Computed values

Task: estimate the r²SCAN ΔSCF on r²SCAN+rVV10 geometries result for a C atom (in C12H33N4Ti; bonded to 2 H, N and C; C-N 1.49 Å, C-C 1.52 Å) of reacted Ti(NEtMe)4 (turned into C12H33N4Ti (with H from the slab, on O)) on α-cristobalite SiO2(101) with 4.9 single silanols per nm² (coverage 0.61 per nm²) (remark: not checked against measurements; other products may be lower).
Answer: core-level C 1s binding-energy shift (relative to C bonded to 2 H, N and C in gaseous Ti(NEtMe)4) 0.58 eV, initial-state part of the C 1s shift (relative to C bonded to 2 H, N and C in gaseous Ti(NEtMe)4) 1.12 eV and final-state (screening) part of the C 1s shift (relative to C bonded to 2 H, N and C in gaseous Ti(NEtMe)4) -0.54 eV

Q: What does PBEsol ΔSCF on r²SCAN+rVV10 geometries give for a C atom (bonded to H, 2 C and Co; one of 5 alike) of intact adsorbed CoCp2 on pristine molybdenum (110) substrate (coverage 0.89 per nm²) (remark: not checked against measurements; partly dissociated, with a bond stretched by over 18%)?
A: The XPS chemical shift of C 1s vs. C bonded to 4 H in CH4(g) (adsorbate-free surface work function added) is -1.65 eV.

Q: What does PBEsol ΔSCF on r²SCAN+rVV10 geometries give for a C atom (in C14H17Ru; bonded to H, 2 C and Ru, and to 2 Ru of the surface) of the adsorbed product of the step Ru(EtCp)2 → C14H17Ru* + H* (Ru(EtCp)2 dissociates at a C-H bond of an ethyl's CH3) on bare Ru(0001) (coverage 0.99 per nm²) (remark: not checked against measurements; the product may have lower forms)?
A: The shift in carbon 1s binding energy from that of carbon bonded to H, 2 C and Ru in gaseous bis(ethylcyclopentadienyl)ruthenium, 1.43, 1.43 and 2.18 Å from its non-hydrogen neighbors, once the adsorbate-free surface's work function is added is 0.76 eV.

Task: estimate the HSE06 ΔSCF on r²SCAN+rVV10 geometries result for a C atom (bonded to 3 H and O; one of 4 alike) of intact adsorbed Ti(OMe)4 on Al2O3 (amorphous, 7.2 surface OH per nm²) (coverage 0.90 per nm²) (remark: not checked against measurements; one small patch, and a learned potential made the glass; the surface is metastable, as it has a lower form).
Answer: core-level C 1s binding-energy shift (relative to C bonded to 3 H and O in gaseous Ti(OMe)4) -0.09 eV